Calculated properties

Task: estimate the r²SCAN+rVV10 result for C$_8$H$_{16}$CuN$_8$Pt in P-1, no. 2.
Answer: avg. Bader charge (Cu) 1.09 e, avg. Bader charge (Pt) 0.62 e, avg. Bader charge (C) 0.59 e, avg. Bader charge (N) -1.27 e and avg. Bader charge (H) 0.24 e